DFT results

Cr(Se2O5)(SeO4) [Cc, #9]
functional: r2SCAN
average Bader volume per Cr atom: 6.8 Å3
average Bader volume per Se atom: 13.8 Å3
average Bader volume per O atom: 15.2 Å3

NiMn2Se3 [P2_1/m, #11]
functional: r2SCAN+rVV10
average Bader volume per Ni atom: 11.9 Å3
average Bader volume per Mn atom: 11.8 Å3
average Bader volume per Se atom: 26.8 Å3

Ba2Rh4BiSb3 [P-4m2, #115]
functional: r2SCAN
average Bader volume per Ba atom: 25.1 Å3
average Bader volume per Rh atom: 22.1 Å3
average Bader volume per Bi atom: 24.5 Å3
average Bader volume per Sb atom: 24.5 Å3

La2Cu3Au [Fmmm, #69]
functional: r2SCAN
average Bader volume per La atom: 22.5 Å3
average Bader volume per Cu atom: 19.3 Å3
average Bader volume per Au atom: 27.3 Å3

Mn5Fe [C2/m]
functional: r2SCAN
average Bader volume per Mn atom: 13.3 Å3
average Bader volume per Fe atom: 13.8 Å3

PdCuAuIn [F-43m]
functional: r2SCAN
average Bader volume per Pd atom: 17.4 Å3
average Bader volume per Cu atom: 12.2 Å3
average Bader volume per Au atom: 19.9 Å3
average Bader volume per In atom: 14.8 Å3

Zn2(BO3)(OH)·H2O [P1]
functional: r2SCAN+rVV10
average Bader volume per Zn atom: 11.0 Å3
average Bader volume per H atom: 2.2 Å3
average Bader volume per B atom: 1.7 Å3
average Bader volume per O atom: 17.2 Å3

LaY2Pt2AgIn3 [Amm2, #38]
functional: r2SCAN
average Bader volume per La atom: 21.3 Å3
average Bader volume per Y atom: 16.0 Å3
average Bader volume per Pt atom: 29.1 Å3
average Bader volume per Ag atom: 22.8 Å3
average Bader volume per In atom: 23.9 Å3